DFT results

Task: estimate the r²SCAN+U result for MnAl2O4 (Imma).
Answer: field gradient Vzz (Mn) -2.78 ×10²¹ V/m², field gradient's asymmetry (Mn) 0.59, quadrupole coupling size (Mn) 22.2 MHz and highest NQR line (Mn) 6.29 MHz

Task: estimate the r2SCAN result for NaPdPb (Fmmm).
Answer: colour CIELAB (L*) 80, colour CIELAB (a*) 2, colour CIELAB (b*) 5 and colour CIELAB (C*) 5

Task: estimate the r²SCAN+rVV10 result for Y3Bi2Se (Immm).
Answer: absorption of a small sphere in water (400 to 700 nm) 11 μm²/μm³ and absorption of a small sphere in water (700 to 1350 nm) 9.6 μm²/μm³

Task: estimate the r2SCAN result for MnNiGa2 (P4/mmm).
Answer: volume 12.9 Å³/atom

Task: estimate the r²SCAN+rVV10 result for Tl4AlF7 (C2/m).
Answer: calculated least direct gap 3.80 eV and calculated band gap with spin-orbit coupling 3.43 eV

Task: estimate the r2SCAN result for sigma-phase Nb2Pt (remark: metallic, and in good metals electrons carry most of the heat).
Answer: bulk over shear modulus 2.12, longitudinal sound speed 5.45 km/s, transverse sound speed 2.93 km/s, mean sound speed 3.28 km/s, Debye temperature 379 K and minimum lattice thermal conductivity 0.95 W/(m K)

Task: estimate the r2SCAN result for PtAu2Zn (P4/mmm).
Answer: unscreened plasma energy of free electrons 5.00 eV, least unscreened plasma energy over polarisations 3.73 eV, plasmonic quality −ε1/ε2 at 633 nm 0.09, sunlight absorbed by an opaque piece 37 %, daylight through a 10 nm film 18 % and width of hyperbolic range 0.17 eV

Q: What does r2SCAN give for Y2Cr3O12 (Pba2)?
A: The volume is 15.2 Å³/atom.